Relaxed structures from a DFT study of Ir on Zn's site in MgZn7Se8 (F-43m)

They can include metastable forms and reference structures, such as a clean host or a free molecule. Learned potentials proposed many of the starting structures, and made any amorphous part.

A periodic cell (IrMg4Se32Zn27, charge -2, atomic moments summing to 0.8 μB), relaxed in r2SCAN with forces of up to 0.19 eV/Å left:
64
Lattice="0 11.4043 0 -11.4043 0 0 0 0 11.4043" pbc="T T T"
Zn -2.765 2.861 0.049
Mg -5.72 5.668 0.01
Zn -8.588 8.523 0.018
Mg -11.37 0.058 0.057
Zn -8.637 2.795 0.087
Zn -0.045 5.613 0.088
Se -4.291 1.398 1.384
Se -4.282 7.183 1.426
Se -7.11 9.936 1.405
Se -1.461 9.903 1.41
Se -7.167 4.21 1.477
Se -9.994 7.101 1.457
Se -10.005 1.497 1.613
Se -1.383 4.207 1.567
Zn -2.855 5.741 2.773
Zn -2.975 11.249 2.754
Zn -8.509 11.4 2.791
Zn -5.669 2.821 2.869
Zn -8.615 5.61 2.885
Zn -5.773 8.476 2.886
Zn -0.015 8.569 2.883
Ir -0.3 2.569 3.403
Se -4.271 4.337 4.232
Se -9.921 9.985 4.245
Se -7.119 1.439 4.265
Se -9.955 4.181 4.317
Se -7.185 7.065 4.318
Se -1.467 7.168 4.258
Se -4.323 9.835 4.27
Se -1.864 0.983 4.543
Zn -10.882 0.743 4.965
Zn -2.123 3.371 4.968
Mg -11.36 5.725 5.722
Zn -5.677 5.692 5.739
Zn -8.559 8.573 5.739
Mg -5.604 0.052 5.77
Zn -8.468 2.896 5.753
Zn -2.799 8.592 5.792
Se -9.918 1.447 7.129
Se -1.367 9.982 7.145
Se -4.196 1.54 7.178
Se -7.068 4.287 7.201
Se -1.441 4.279 7.168
Se -4.275 7.122 7.156
Se -9.94 7.193 7.213
Se -7.137 9.954 7.169
Zn -0.012 2.824 8.525
Zn -2.867 11.385 8.455
Zn -5.675 2.729 8.603
Zn -8.58 5.675 8.574
Zn -2.886 5.657 8.573
Zn -5.717 8.535 8.579
Zn -0.101 8.556 8.593
Zn -8.578 11.363 8.562
Se -1.447 1.439 9.945
Se -7.193 1.394 10.024
Se -9.999 4.25 10
Se -4.241 4.206 10
Se -1.443 7.049 10.018
Se -7.179 7.141 9.964
Se -9.968 9.934 9.984
Se -4.274 9.972 9.959
Zn -2.866 8.527 11.359
Zn -5.715 11.373 11.371

A periodic cell (IrMg4Se32Zn27, atomic moments summing to 2.4 μB), relaxed in r2SCAN with forces of up to 0.25 eV/Å left:
64
Lattice="0 11.4043 0 -11.4043 0 0 0 0 11.4043" pbc="T T T"
Se -9.89 1.438 1.435
Se -4.279 1.422 1.424
Se -1.461 4.31 1.395
Se -9.979 7.128 1.425
Se -7.12 9.968 1.414
Se -7.147 4.252 1.451
Se -4.251 7.178 1.452
Se -1.457 9.947 1.457
Zn -5.697 2.856 2.846
Ir -0.003 2.861 2.842
Zn -8.524 5.722 2.841
Zn -2.865 11.387 2.85
Zn -2.876 5.722 2.857
Zn -5.708 8.551 2.863
Zn -0.003 8.554 2.851
Zn -8.522 11.382 2.865
Se -7.145 1.46 4.242
Se -1.462 7.168 4.24
Se -1.453 1.408 4.29
Se -9.891 4.267 4.266
Se -4.278 4.281 4.277
Se -7.124 7.139 4.292
Se -4.244 9.938 4.25
Se -9.976 9.979 4.274
Zn -8.526 2.832 5.724
Zn -2.86 2.856 5.71
Zn -5.701 5.702 5.709
Mg -0.006 5.706 5.698
Zn -8.565 8.556 5.714
Zn -2.853 8.55 5.71
Zn -11.403 11.401 5.701
Mg -5.697 11.403 5.704
Se -9.978 1.425 7.128
Se -7.122 4.284 7.138
Se -4.279 7.133 7.13
Se -1.428 9.984 7.123
Se -4.239 1.454 7.162
Se -1.457 4.245 7.159
Se -9.953 7.164 7.163
Se -7.164 9.949 7.157
Zn -5.703 2.839 8.549
Zn -2.856 5.698 8.546
Zn -0.002 2.851 8.552
Zn -8.567 5.705 8.557
Zn -5.714 8.555 8.551
Zn -0.011 8.556 8.551
Zn -8.563 11.393 8.552
Zn -2.851 11.402 8.555
Se -1.461 1.464 9.941
Se -4.25 4.246 9.932
Se -7.169 7.166 9.94
Se -9.954 9.944 9.942
Se -7.123 1.414 9.966
Se -9.98 4.277 9.978
Se -1.439 7.137 9.968
Se -4.277 9.978 9.969
Mg -0.005 0.005 11.402
Zn -2.874 2.843 11.391
Zn -8.523 2.864 11.384
Mg -5.699 5.713 11.393
Zn -0.003 5.72 11.388
Zn -8.568 8.55 11.399
Zn -2.854 8.563 11.403
Zn -5.7 11.399 11.399

A periodic cell (IrMg4Se32Zn27, charge +2, atomic moments summing to 0.8 μB), relaxed in r2SCAN with forces of up to 0.13 eV/Å left:
64
Lattice="0 11.4043 0 -11.4043 0 0 0 0 11.4043" pbc="T T T"
Zn -2.842 8.563 0.001
Se -4.287 1.419 1.421
Se -7.127 4.265 1.438
Se -9.968 7.151 1.411
Se -7.138 9.987 1.422
Se -9.935 1.558 1.491
Se -1.364 4.237 1.464
Se -4.222 7.163 1.461
Se -1.451 9.956 1.464
Zn -5.688 2.871 2.832
Zn -8.503 5.753 2.768
Zn -0.002 8.555 2.836
Zn -2.916 11.344 2.807
Ir -0.021 2.824 2.873
Zn -2.886 5.737 2.919
Zn -5.717 8.535 2.869
Zn -8.514 11.369 2.914
Se -9.938 4.205 4.149
Se -7.142 1.476 4.225
Se -1.449 7.176 4.236
Se -1.449 1.437 4.27
Se -4.286 4.282 4.283
Se -7.154 7.122 4.286
Se -4.247 9.926 4.254
Se -9.989 9.982 4.266
Mg -5.697 -0.001 5.702
Zn -8.513 2.785 5.739
Zn -5.709 5.721 5.717
Mg -0.032 5.709 5.7
Zn -2.865 8.532 5.722
Zn -8.56 8.568 5.719
Zn -2.918 2.895 5.765
Zn -11.366 11.352 5.755
Se -9.988 1.434 7.127
Se -7.137 4.28 7.118
Se -4.282 7.124 7.14
Se -9.954 7.159 7.143
Se -7.163 9.955 7.15
Se -1.439 9.974 7.131
Se -4.249 1.447 7.181
Se -1.454 4.24 7.153
Zn -8.546 5.734 8.537
Zn -2.845 5.704 8.545
Zn -5.713 8.566 8.541
Zn -8.558 11.384 8.541
Zn -5.718 2.832 8.571
Zn -0.003 2.866 8.551
Zn -0.014 8.54 8.565
Zn -2.865 11.382 8.572
Se -1.45 1.464 9.928
Se -4.223 4.24 9.944
Se -7.158 7.174 9.932
Se -9.954 9.961 9.948
Se -7.153 1.415 9.986
Se -9.969 4.293 9.952
Se -1.43 7.112 9.996
Se -4.28 9.965 9.983
Zn -8.501 2.939 11.35
Mg -0.03 0.004 11.396
Zn -2.887 2.78 11.367
Zn -11.341 5.736 11.37
Mg -5.679 5.731 11.377
Zn -8.547 8.568 11.373
Zn -5.709 11.387 11.386

A periodic cell (IrMg8Se64Zn55, charge +1, atomic moments summing to 1.6 μB), relaxed in r2SCAN:
128
Lattice="-11.4043 0 11.4043 0 11.4043 11.4043 -11.4043 11.4043 0" pbc="T T T"
Mg -11.396 11.397 -0.001
Zn -2.84 0.021 2.832
Zn -0.018 2.844 2.833
Zn -2.856 5.703 2.85
Zn -5.699 8.546 2.85
Zn -11.386 8.561 2.834
Zn -8.563 11.382 2.829
Zn -5.703 2.855 2.851
Zn -8.545 5.702 2.85
Se -4.278 4.275 4.274
Se -7.126 7.125 4.275
Se -9.975 9.97 4.274
Se -12.833 12.833 4.274
Zn -8.606 14.202 5.643
Mg -5.699 0.01 5.698
Zn -8.545 2.855 5.699
Zn -2.858 2.856 5.701
Mg -11.387 5.697 5.705
Zn -5.701 5.703 5.702
Mg -0.015 5.696 5.698
Zn -8.549 8.549 5.703
Zn -2.854 8.548 5.701
Zn -14.211 8.608 5.662
Zn -11.403 11.407 5.686
Mg -5.699 11.384 5.706
Se -7.126 4.276 7.129
Se -4.278 7.127 7.13
Se -12.819 9.991 7.136
Se -9.986 12.825 7.133
Se -9.94 7.16 7.163
Se -7.162 9.939 7.165
Se -15.648 12.865 7.162
Se -12.87 15.647 7.162
Zn -11.423 14.255 8.55
Zn -8.555 0.014 8.563
Zn -11.384 2.839 8.571
Zn -5.699 2.857 8.55
Zn -14.226 5.691 8.56
Zn -8.548 5.705 8.554
Zn -2.858 5.703 8.552
Zn -5.704 8.548 8.556
Zn -17.123 8.583 8.557
Zn -11.394 8.553 8.553
Zn -0.01 8.555 8.564
Zn -14.255 11.419 8.555
Zn -8.555 11.394 8.551
Zn -2.834 11.379 8.575
Zn -5.669 14.22 8.567
Se -9.946 9.947 9.949
Se -15.65 15.649 9.949
Se -9.969 4.276 9.985
Se -12.825 7.132 9.977
Se -7.16 7.159 9.952
Se -15.676 9.979 9.974
Se -4.278 9.966 9.989
Se -18.527 12.834 9.983
Se -7.136 12.831 9.973
Se -12.867 12.87 9.96
Se -9.966 15.679 9.956
Se -12.835 18.525 9.984
Zn -11.404 5.7 11.403
Mg -5.705 5.699 11.406
Zn -14.261 8.547 11.401
Zn -8.555 8.552 11.401
Zn -17.11 11.411 11.408
Mg -11.408 11.401 11.406
Zn -5.699 11.407 11.403
Zn -19.956 14.256 11.41
Zn -14.264 14.264 11.408
Zn -8.554 14.258 11.408
Zn -11.404 17.113 11.404
Mg -5.697 17.096 11.403
Zn -14.256 19.955 11.412
Se -12.838 4.277 12.822
Se -9.984 7.133 12.832
Se -18.525 9.964 12.817
Se -7.139 9.982 12.832
Se -15.686 12.845 12.849
Se -4.279 12.837 12.82
Se -9.966 18.526 12.819
Se -15.65 7.155 12.857
Se -12.874 9.948 12.859
Se -21.348 12.86 12.861
Se -9.955 12.87 12.858
Se -7.16 15.645 12.858
Se -18.569 15.656 12.876
Se -12.851 15.688 12.856
Se -15.66 18.562 12.879
Se -12.861 21.346 12.862
Zn -11.424 8.55 14.248
Zn -5.69 8.589 14.247
Zn -8.579 5.699 14.253
Zn -14.264 11.398 14.255
Zn -8.558 11.42 14.253
Zn -17.157 14.238 14.258
Zn -11.399 14.262 14.26
Zn -14.258 17.15 14.278
Se -12.869 7.157 15.646
Se -15.648 9.937 15.646
Se -18.575 12.824 15.643
Se -7.161 12.864 15.644
Se -21.371 15.643 15.637
Se -9.939 15.646 15.645
Se -15.641 21.369 15.638
Se -9.992 9.985 15.667
Se -12.836 12.832 15.678
Se -18.539 18.539 15.705
Se -12.842 18.568 15.653
Se -15.721 15.661 15.775
Zn -8.594 8.599 17.132
Zn -11.408 11.408 17.115
Ir -17.109 17.107 17.127
Zn -14.215 14.209 17.176
Se -12.827 9.968 18.532
Se -9.972 12.828 18.53
Se -18.5 15.632 18.455
Se -15.654 18.539 18.5
Se -15.639 12.824 18.581
Se -12.838 15.642 18.576
Se -21.361 18.562 18.556
Se -18.566 21.363 18.561
Zn -19.959 17.128 19.935
Se -15.646 15.65 21.332
Se -18.548 18.548 21.325
Se -21.342 21.342 21.344
Se -12.858 12.857 21.354
Zn -14.255 14.258 22.799
Zn -19.947 19.952 22.79

A periodic cell (IrMg8Se64Zn55, charge +3), relaxed in r2SCAN with forces of up to 0.13 eV/Å left:
128
Lattice="-11.4043 0 11.4043 0 11.4043 11.4043 -11.4043 11.4043 0" pbc="T T T"
Zn -2.823 2.825 0.028
Mg -5.697 5.697 0.04
Zn -8.58 8.583 0.029
Mg -11.403 11.404 0.001
Zn -2.822 0.029 2.823
Zn -0.028 2.825 2.823
Zn -11.376 8.583 2.824
Zn -8.578 11.379 2.826
Zn -5.699 2.858 2.862
Zn -8.544 5.704 2.861
Zn -2.857 5.701 2.86
Zn -5.702 8.546 2.86
Se -4.275 4.275 4.278
Se -7.126 7.126 4.279
Se -9.974 9.974 4.281
Se -12.833 12.831 4.281
Zn -14.18 8.628 5.602
Zn -8.624 14.185 5.607
Mg -5.701 0.036 5.704
Zn -8.544 2.858 5.706
Zn -2.86 2.859 5.702
Mg -11.363 5.697 5.707
Zn -5.702 5.702 5.705
Mg -0.037 5.697 5.701
Zn -8.545 8.545 5.703
Zn -2.857 8.546 5.705
Zn -11.405 11.405 5.675
Mg -5.7 11.365 5.705
Se -7.128 4.275 7.131
Se -4.275 7.127 7.13
Se -12.835 9.969 7.137
Se -9.972 12.832 7.136
Se -9.936 7.161 7.165
Se -7.161 9.935 7.165
Se -15.646 12.871 7.164
Se -12.872 15.645 7.164
Zn -5.704 2.859 8.547
Zn -8.546 5.7 8.55
Zn -2.859 5.705 8.547
Zn -11.381 8.545 8.55
Zn -5.699 8.545 8.549
Zn -14.262 11.428 8.547
Zn -8.544 11.383 8.549
Zn -11.428 14.262 8.547
Zn -8.582 0.029 8.583
Zn -11.377 2.824 8.583
Zn -14.184 5.615 8.622
Zn -17.203 8.628 8.626
Zn -0.029 8.583 8.582
Zn -2.824 11.379 8.581
Zn -5.606 14.185 8.627
Zn -8.629 17.212 8.631
Se -7.161 7.16 9.941
Se -9.945 9.945 9.949
Se -12.86 12.859 9.948
Se -15.646 15.645 9.939
Se -9.976 4.277 9.979
Se -12.836 7.134 9.973
Se -15.671 9.97 9.973
Se -4.278 9.974 9.978
Se -18.528 12.831 9.978
Se -7.131 12.832 9.976
Se -9.973 15.672 9.976
Se -12.832 18.527 9.977
Zn -8.581 2.825 11.378
Zn -11.402 5.682 11.407
Mg -5.703 5.698 11.369
Zn -14.259 8.545 11.427
Zn -8.546 8.546 11.385
Zn -2.823 8.583 11.378
Zn -17.132 11.405 11.405
Mg -11.402 11.403 11.405
Zn -5.674 11.402 11.409
Zn -14.261 14.262 11.38
Zn -8.544 14.26 11.43
Zn -11.403 17.139 11.405
Se -12.832 4.278 12.833
Se -9.968 7.135 12.841
Se -18.527 9.974 12.834
Se -7.134 9.968 12.84
Se -15.67 12.832 12.835
Se -4.278 12.831 12.835
Se -18.568 15.642 12.835
Se -12.831 15.672 12.835
Se -9.974 18.527 12.835
Se -15.643 18.567 12.831
Se -15.644 7.161 12.872
Se -12.858 9.946 12.862
Se -21.351 12.859 12.863
Se -9.945 12.858 12.863
Se -7.16 15.645 12.874
Se -12.859 21.351 12.861
Zn -8.621 5.611 14.187
Zn -5.6 8.628 14.185
Zn -17.193 14.187 14.184
Zn -14.176 17.208 14.18
Zn -11.424 8.545 14.262
Zn -14.259 11.382 14.264
Zn -8.545 11.427 14.263
Zn -11.377 14.261 14.263
Se -12.869 7.161 15.648
Se -15.644 9.936 15.648
Se -18.563 12.833 15.646
Se -7.16 12.869 15.649
Se -21.379 15.642 15.643
Se -9.935 15.644 15.648
Se -12.825 18.566 15.648
Se -15.641 21.382 15.645
Se -9.969 9.968 15.674
Se -12.831 12.832 15.674
Se -15.714 15.731 15.718
Se -18.461 18.477 15.753
Zn -11.401 11.403 17.134
Ir -17.103 17.074 17.111
Zn -8.625 8.628 17.209
Zn -14.179 14.187 17.198
Se -12.832 9.975 18.53
Se -9.975 12.831 18.531
Se -18.495 15.733 18.491
Se -15.743 18.484 18.464
Se -15.642 12.834 18.567
Se -12.831 15.643 18.572
Se -21.385 18.568 18.568
Se -18.568 21.383 18.571
Se -12.86 12.859 21.354
Se -15.64 15.644 21.378
Se -18.564 18.567 21.386
Se -21.352 21.35 21.354

A periodic cell (IrMg8Se64Zn55, charge -1, atomic moments summing to 1.6 μB), relaxed in r2SCAN:
128
Lattice="-11.4043 0 11.4043 0 11.4043 11.4043 -11.4043 11.4043 0" pbc="T T T"
Zn -2.851 0.003 2.851
Zn -11.406 8.554 2.851
Se -4.276 4.273 4.276
Se -7.13 7.128 4.277
Se -9.975 9.982 4.272
Se -12.825 12.834 4.272
Zn -5.703 5.703 5.703
Zn -8.559 8.559 5.706
Zn -11.425 11.386 5.702
Zn -8.581 14.22 5.708
Zn -14.252 14.251 5.705
Se -7.13 4.274 7.13
Se -4.276 7.128 7.131
Se -12.84 9.969 7.128
Se -10.016 12.794 7.138
Se -9.951 7.159 7.158
Se -7.165 9.947 7.164
Se -15.65 12.858 7.158
Se -12.862 15.644 7.164
Zn -8.558 5.708 8.557
Zn -11.419 8.551 8.554
Zn -5.706 8.56 8.559
Zn -14.26 11.392 8.553
Zn -8.566 11.4 8.564
Zn -11.412 14.245 8.564
Zn -5.691 14.207 8.602
Zn -17.105 14.252 8.555
Zn -14.252 17.106 8.557
Zn -8.572 17.093 8.579
Se -7.16 7.159 9.95
Se -15.647 15.646 9.947
Se -9.98 4.275 9.98
Se -12.841 7.122 9.975
Se -9.956 9.932 9.951
Se -15.687 9.967 9.975
Se -4.271 9.984 9.974
Se -18.534 12.829 9.98
Se -12.874 12.849 9.953
Se -7.143 12.79 10.019
Se -10.013 15.671 10.011
Se -12.823 18.537 9.972
Mg -11.401 0.002 11.402
Zn -14.258 2.864 11.395
Zn -11.406 5.714 11.406
Zn -19.944 8.551 11.391
Zn -14.256 8.554 11.399
Zn -8.559 8.552 11.414
Zn -2.851 8.556 11.401
Zn -17.099 11.404 11.405
Mg -11.409 11.396 11.409
Zn -5.703 11.388 11.422
Zn -14.257 14.25 11.412
Zn -8.566 14.246 11.411
Zn -19.95 14.266 11.415
Mg -17.105 17.105 11.419
Zn -11.424 17.108 11.422
Se -12.828 4.276 12.833
Se -9.975 7.122 12.839
Se -18.533 9.978 12.831
Se -7.137 9.979 12.828
Se -15.685 12.831 12.838
Se -4.272 12.833 12.826
Se -12.841 15.676 12.838
Se -9.974 18.536 12.825
Se -15.637 18.573 12.849
Se -15.652 7.157 12.862
Se -12.868 9.939 12.868
Se -21.349 12.865 12.862
Se -9.956 12.853 12.872
Se -18.563 15.646 12.872
Se -7.165 15.644 12.863
Se -12.859 21.355 12.858
Zn -14.253 5.706 14.254
Zn -17.104 8.557 14.254
Zn -11.398 8.554 14.256
Zn -5.71 8.55 14.254
Zn -19.946 11.419 14.26
Zn -14.255 11.411 14.255
Zn -8.558 11.395 14.258
Zn -22.795 14.27 14.261
Zn -17.069 14.306 14.298
Zn -11.416 14.252 14.256
Zn -5.705 14.251 14.252
Zn -19.906 17.145 14.294
Zn -14.289 17.092 14.279
Zn -8.558 17.105 14.252
Se -18.559 12.869 15.646
Se -7.16 12.858 15.65
Se -9.948 15.646 15.647
Se -21.336 15.652 15.649
Se -12.856 18.57 15.635
Se -15.637 21.358 15.635
Se -12.859 7.156 15.654
Se -15.65 9.947 15.652
Se -9.975 9.969 15.687
Se -12.839 12.833 15.686
Se -15.728 15.759 15.724
Se -18.457 18.531 15.683
Zn -14.253 8.557 17.105
Mg -17.11 11.417 17.112
Zn -11.405 11.405 17.098
Zn -14.3 14.309 17.069
Zn -8.557 14.252 17.103
Mg -22.792 17.101 17.112
Mg -11.422 17.105 17.103
Zn -19.905 19.921 17.07
Zn -14.279 19.934 17.113
Mg -17.104 22.788 17.103
Ir -17.32 16.965 17.27
Se -12.828 9.977 18.533
Se -9.98 12.829 18.535
Se -15.716 18.5 18.453
Se -15.643 12.868 18.559
Se -12.873 15.648 18.565
Se -21.334 18.562 18.56
Se -18.564 21.342 18.567
Se -18.659 15.501 18.693
Zn -14.257 11.419 19.946
Zn -14.3 17.145 19.906
Zn -17.071 19.916 19.907
Zn -22.792 19.954 19.942
Zn -19.949 22.801 19.95
Zn -11.415 14.267 19.95
Se -15.643 15.652 21.345
Se -18.56 18.563 21.341
Se -21.348 21.351 21.349
Se -12.861 12.864 21.351
Mg -17.111 17.101 22.796

A periodic cell (IrMg8Se64Zn55, atomic moments summing to 2.4 μB), relaxed in r2SCAN:
128
Lattice="-11.4043 0 11.4043 0 11.4043 11.4043 -11.4043 11.4043 0" pbc="T T T"
Mg 0.001 -0.002 -0.001
Zn -2.852 2.851 -0.001
Mg -5.702 5.7 0.001
Zn -5.704 2.851 2.851
Zn -0.001 2.851 2.851
Zn -8.553 5.704 2.85
Zn -2.852 5.704 2.851
Zn -11.404 8.556 2.851
Se -4.276 4.274 4.276
Se -7.128 7.128 4.276
Se -9.977 9.979 4.276
Se -12.832 12.827 4.276
Zn -8.552 2.851 5.7
Zn -2.852 2.851 5.702
Mg -11.402 5.7 5.701
Zn -5.703 5.703 5.702
Mg -0.001 5.7 5.702
Zn -14.252 8.556 5.7
Zn -8.553 8.556 5.702
Zn -11.406 11.404 5.702
Mg -5.702 11.405 5.702
Zn -8.56 14.253 5.7
Se -7.128 4.274 7.128
Se -4.276 7.128 7.127
Se -12.829 9.977 7.131
Se -9.982 12.827 7.131
Se -9.945 7.161 7.159
Se -7.162 9.946 7.161
Se -15.648 12.861 7.159
Se -12.865 15.645 7.161
Zn -11.405 2.852 8.552
Zn -5.702 2.851 8.551
Zn -14.249 5.697 8.56
Zn -8.553 5.704 8.552
Zn -2.852 5.704 8.551
Zn -17.11 8.557 8.557
Zn -11.403 8.553 8.553
Zn -5.704 8.556 8.552
Zn -14.257 11.406 8.553
Zn -8.555 11.403 8.553
Zn -11.41 14.256 8.554
Zn -5.702 14.253 8.559
Zn -8.561 17.115 8.56
Se -7.16 7.16 9.945
Se -9.946 9.944 9.945
Se -12.863 12.86 9.947
Se -15.647 15.647 9.942
Se -9.978 4.275 9.977
Se -12.829 7.13 9.981
Se -15.678 9.978 9.98
Se -4.276 9.98 9.976
Se -18.532 12.828 9.976
Se -7.132 12.827 9.981
Se -9.981 15.678 9.98
Se -12.83 18.532 9.976
Zn -8.553 2.852 11.403
Zn -11.405 5.702 11.404
Mg -5.701 5.7 11.402
Zn -19.956 8.555 11.403
Zn -14.256 8.554 11.407
Zn -8.554 8.552 11.402
Zn -2.852 8.557 11.402
Zn -17.107 11.405 11.404
Mg -11.405 11.401 11.405
Zn -5.703 11.404 11.404
Zn -14.257 14.256 11.401
Zn -8.555 14.256 11.408
Zn -11.405 17.11 11.404
Se -12.832 4.274 12.831
Se -9.981 7.129 12.828
Se -18.533 9.979 12.832
Se -7.132 9.977 12.828
Se -15.678 12.828 12.828
Se -4.277 12.828 12.831
Se -12.828 15.678 12.827
Se -9.978 18.532 12.83
Se -15.649 7.16 12.863
Se -12.865 9.944 12.864
Se -21.35 12.863 12.861
Se -9.947 12.861 12.862
Se -18.566 15.647 12.862
Se -7.162 15.646 12.864
Se -15.648 18.565 12.859
Se -12.864 21.349 12.863
Zn -8.561 5.697 14.247
Zn -14.248 17.117 14.246
Zn -17.106 8.556 14.255
Zn -11.408 8.554 14.255
Zn -5.701 8.555 14.25
Zn -19.956 11.411 14.257
Zn -14.256 11.405 14.255
Zn -8.554 11.406 14.255
Zn -2.853 11.402 14.255
Zn -17.111 14.253 14.25
Zn -11.402 14.256 14.255
Se -12.864 7.16 15.649
Se -15.647 9.946 15.647
Se -7.16 12.861 15.648
Se -21.351 15.647 15.647
Se -9.943 15.647 15.646
Se -12.86 18.565 15.648
Se -15.648 21.345 15.647
Se -9.98 9.978 15.677
Se -12.828 12.828 15.678
Se -18.563 12.865 15.65
Se -15.666 15.67 15.665
Se -18.543 18.537 15.67
Zn -14.256 8.555 17.105
Zn -8.557 8.556 17.107
Zn -11.405 11.405 17.106
Zn -14.252 14.254 17.109
Ir -17.106 17.098 17.106
Mg -17.106 22.804 17.106
Se -12.832 9.979 18.532
Se -9.977 12.828 18.531
Se -18.547 15.669 18.546
Se -15.671 18.538 18.542
Se -15.65 12.866 18.563
Se -12.863 15.648 18.565
Se -21.352 18.564 18.563
Se -18.565 21.345 18.564
Zn -11.404 8.556 19.955
Zn -14.257 11.411 19.955
Zn -8.552 11.402 19.954
Se -12.862 12.863 21.35
Se -21.348 21.349 21.347
Se -15.647 15.647 21.35
Se -18.564 18.564 21.352

A periodic cell (IrMg8Se64Zn55, charge +2, atomic moments summing to 0.8 μB), relaxed in r2SCAN:
128
Lattice="-11.4043 0 11.4043 0 11.4043 11.4043 -11.4043 11.4043 0" pbc="T T T"
Zn -2.833 2.824 0.028
Mg -5.691 5.689 0.048
Zn -8.564 8.573 0.026
Mg -11.399 11.387 0.01
Zn -0.016 2.828 2.843
Zn -11.387 8.566 2.85
Zn -5.698 2.855 2.867
Zn -8.541 5.701 2.867
Zn -2.85 5.699 2.861
Zn -5.697 8.545 2.866
Zn -8.552 11.4 2.853
Se -4.272 4.276 4.279
Se -7.122 7.125 4.282
Se -9.967 9.977 4.287
Se -12.841 12.82 4.283
Mg -5.705 0.015 5.704
Zn -8.541 2.858 5.701
Zn -2.858 2.856 5.701
Mg -11.376 5.69 5.713
Zn -5.696 5.703 5.702
Mg -0.026 5.696 5.699
Zn -8.541 8.546 5.707
Zn -2.854 8.548 5.702
Zn -14.214 8.58 5.658
Zn -11.4 11.41 5.691
Mg -5.693 11.382 5.71
Se -7.124 4.278 7.123
Se -4.273 7.128 7.125
Se -12.84 9.971 7.136
Se -9.957 12.856 7.123
Se -9.941 7.163 7.163
Se -7.159 9.944 7.162
Se -15.649 12.864 7.156
Se -12.869 15.644 7.16
Zn -5.699 2.861 8.536
Zn -8.546 5.702 8.543
Zn -2.855 5.705 8.541
Zn -5.7 8.548 8.543
Zn -11.389 8.552 8.546
Zn -14.264 11.424 8.548
Zn -8.541 11.404 8.54
Zn -11.415 14.264 8.543
Zn -11.381 2.824 8.571
Zn -14.178 5.632 8.643
Zn -17.161 8.578 8.612
Zn -0.011 8.567 8.559
Zn -2.838 11.394 8.566
Zn -5.637 14.238 8.6
Zn -8.588 17.189 8.605
Se -7.163 7.163 9.934
Se -9.944 9.962 9.933
Se -12.861 12.867 9.943
Se -15.646 15.646 9.932
Se -9.973 4.274 9.972
Se -12.822 7.146 9.991
Se -15.674 9.97 9.974
Se -4.284 9.98 9.972
Se -18.524 12.824 9.963
Se -7.133 12.852 9.965
Se -9.964 15.681 9.966
Se -12.831 18.528 9.973
Zn -8.571 2.825 11.379
Zn -11.409 5.684 11.401
Mg -5.71 5.695 11.367
Zn -14.263 8.553 11.427
Zn -8.555 8.553 11.372
Zn -2.839 8.575 11.382
Zn -17.121 11.411 11.408
Mg -11.405 11.406 11.403
Zn -5.693 11.414 11.397
Zn -14.268 14.261 11.382
Zn -8.547 14.266 11.422
Zn -11.405 17.127 11.405
Se -12.831 4.27 12.839
Se -9.993 7.147 12.812
Se -18.521 9.977 12.844
Se -7.149 9.979 12.825
Se -4.282 12.82 12.845
Se -15.685 12.855 12.846
Se -18.579 15.647 12.833
Se -12.85 15.68 12.839
Se -9.973 18.524 12.841
Se -15.664 18.569 12.831
Se -15.64 7.162 12.877
Se -12.873 9.961 12.868
Se -21.343 12.854 12.869
Se -9.953 12.872 12.861
Se -7.161 15.639 12.879
Se -12.87 21.339 12.878
Zn -8.639 5.644 14.167
Zn -5.67 8.596 14.195
Zn -17.178 14.245 14.215
Zn -14.223 17.194 14.2
Zn -11.428 8.555 14.255
Zn -14.271 11.404 14.265
Zn -8.554 11.43 14.258
Zn -11.399 14.268 14.264
Zn -14.261 22.802 14.261
Se -12.864 7.163 15.648
Se -7.16 12.861 15.65
Se -21.369 15.647 15.639
Se -9.939 15.643 15.648
Se -15.644 9.943 15.65
Se -9.971 9.968 15.669
Se -18.547 12.865 15.662
Se -12.852 12.854 15.682
Se -15.744 15.763 15.734
Se -18.54 18.451 15.651
Se -12.847 18.554 15.658
Se -15.67 21.326 15.663
Zn -19.979 14.247 17.045
Zn -8.589 8.573 17.139
Zn -11.408 11.41 17.116
Ir -17.116 17.167 17.11
Zn -14.234 14.249 17.166
Se -12.833 9.977 18.527
Se -9.965 12.821 18.526
Se -18.465 15.751 18.492
Se -15.652 12.865 18.567
Se -12.843 15.641 18.579
Se -15.672 18.434 18.552
Se -21.363 18.56 18.558
Se -18.549 21.322 18.551
Zn -19.953 22.804 19.954
Se -21.337 21.342 21.345
Se -12.858 12.852 21.358
Se -15.639 15.642 21.385
Se -18.552 18.556 21.388
